First-principles data

Task: estimate the ωB97X-D3(BJ) result for the reactant complex of the gas-phase ligand exchange Ni(EtCp)2 + AlH3 → NiH(EtCp) + AlH2(EtCp) (triplet).
Answer: Ni-C distance (bond that the reaction breaks) 2.19 Å, Ni-C Mayer bond order (bond that the reaction breaks) 1.67, Al-H distance (bond that the reaction breaks) 1.59 Å, Al-H Mayer bond order (bond that the reaction breaks) 0.96, Ni-H distance (bond that the reaction forms) 4.69 Å and Ni-H Mayer bond order (bond that the reaction forms) 0.00

Q: What does ωB97X-D3(BJ) give for the reactant complex of the gas-phase ligand exchange NiCp2 + Al(CH3)3 → Ni(CH3)Cp + Al(CH3)2Cp (triplet state)?
A: The Ni-C distance (bond that the reaction breaks) is 2.19 Å, the Ni-C Mayer bond order (bond that the reaction breaks) is 1.84, the Al-C distance (bond that the reaction breaks) is 1.96 Å, the Al-C Mayer bond order (bond that the reaction breaks) is 1.08, the Ni-C distance (bond that the reaction forms) is 4.17 Å and the Ni-C Mayer bond order (bond that the reaction forms) is 0.00.

Q: What does ωB97X-D3(BJ) give for the product complex of the gas-phase ligand exchange Ni(CH2CHCH2)Cp + SiH2Cl2 → NiHCp + SiHCl2CH2CHCH2 (2S+1 = 1)?
A: The Ni-C distance (bond that the reaction breaks) is 1.98 Å, the Ni-C Mayer bond order (bond that the reaction breaks) is 1.26, the Si-H distance (bond that the reaction breaks) is 3.21 Å, the Si-H Mayer bond order (bond that the reaction breaks) is 0.00, the Ni-H distance (bond that the reaction forms) is 1.44 Å and the Ni-H Mayer bond order (bond that the reaction forms) is 0.90.

Q: What does ωB97X-D3(BJ) give for gaseous Ni(CO)(PF3)⁻ (doublet, anion of: carbonyl(trifluorophosphine)nickel)?
A: The Ni-C distance is 1.771 Å, the Ni-P distance is 2.009 Å and the C-Ni-P angle is 164 degrees.

Task: estimate the ωB97X-D3(BJ) result for an intermediate of the gas-phase ligand exchange Ni(CH2CHCH2)Cp + AlCl3 → Ni(CH2CHCH2)Cl + AlCpCl2 (singlet, with both the old and the new bonds) (remark: spin-contaminated).
Answer: Ni-C distance (bond that the reaction breaks) 2.23 Å, Ni-C Mayer bond order (bond that the reaction breaks) 0.78, Al-Cl distance (bond that the reaction breaks) 2.21 Å, Al-Cl Mayer bond order (bond that the reaction breaks) 0.76, Ni-Cl distance (bond that the reaction forms) 2.25 Å and Ni-Cl Mayer bond order (bond that the reaction forms) 0.54

Task: estimate the ωB97X-D3(BJ) result for the product complex of the gas-phase ligand exchange Ni(CH2CHCH2)Cp + SiH2Cl2 → NiCpCl + SiH2ClCH2CHCH2 (2S+1 = 1).
Answer: Ni-C distance (bond that the reaction breaks) 2.03 Å, Ni-C Mayer bond order (bond that the reaction breaks) 1.18, Si-Cl distance (bond that the reaction breaks) 3.66 Å, Si-Cl Mayer bond order (bond that the reaction breaks) 0.00, Ni-Cl distance (bond that the reaction forms) 2.18 Å and Ni-Cl Mayer bond order (bond that the reaction forms) 0.85

Q: What does ωB97X-D3(BJ) give for the exchange reaction Ni(CH$_{2}$CHCH$_{2}$)$_{2}$(g) + SiH$_{2}$Cl$_{2}$(g) → Ni(CH$_{2}$CHCH$_{2}$)Cl(g) + SiH$_{2}$ClCH$_{2}$CHCH$_{2}$(g)?
A: The Ni-C distance (reacting bond in the first reactant) is 1.97 Å, the Ni-C Mayer bond order (reacting bond in the first reactant) is 1.75, the Hirshfeld charge on the Ni in the first reactant is 0.10 e, the Si-Cl distance (reacting bond in the second reactant) is 2.04 Å, the Si-Cl Mayer bond order (reacting bond in the second reactant) is 1.18 and the Hirshfeld charge on the Si in the second reactant is 0.35 e.

Q: What does ωB97X-D3(BJ) give for the transition state of the gas-phase silylation NiCp2 + SiH4 → Ni(SiH3)Cp + CpH (reaction path with spin multiplicity 3)?
A: The Ni-C distance (breaking bond) is 2.17 Å, the Ni-C Mayer bond order (breaking bond) is 0.92, the H-Si distance (breaking bond) is 2.01 Å, the H-Si Mayer bond order (breaking bond) is 0.29, the Ni-Si distance (forming bond) is 2.39 Å and the Ni-Si Mayer bond order (forming bond) is 0.64.